{"compound": "gas-phase dissociation SeMeCl⁺ → SeMe + Cl⁺", "method": "ωB97M-V//ωB97X-D3(BJ)", "remark": "not checked against measurements", "ΔE of dissociation at 0 K [eV]": 6.84}
{"compound": "InGaZnO4", "space_group": "P2/m", "system": "substitutional silver on the gallium site (Ag_Ga), cation-ordered structure, total magnetic moment 1 μB for q = -1 and 0 μB for q = -2", "method": "DD-r2SCAN + one-dimensional multiphonon theory with HSE06 coupling", "remark": "other routes probably dominate; depends on where the coupling is taken; such values missed their lab check badly, and real capture can be far faster", "σp(T = 300 K) for direct multiphonon capture of a hole at a defect of charge -2 [cm²]": 7e-23}
{"compound": "elementary step Mo((CH3)3CNH)(NH)* → Mo(NH)* + (CH3)3CNH* over β-Mo2N(001) with mixed Mo/N termination", "method": "RPBE//rev-vdW-DF2", "remark": "this method puts whole depositions too far uphill; the program warned about an electronic state", "reaction energy for separately adsorbed reactants and products [eV]": 1.20}
{"compound": "gas-phase reaction Sc(MeCp)3 → Sc(MeCp)2 + MeCp", "method": "a collision-limit estimate on r2SCAN-D4//PBE0-D3(BJ)", "remark": "not checked against measurements", "upper limit of log10 k∞ (k∞ in s⁻¹) at 200 °C": -9.7, "upper limit of log10 k∞ (k∞ in s⁻¹) at 300 °C": -4.3, "upper limit of log10 k∞ (k∞ in s⁻¹) at 400 °C": -0.5}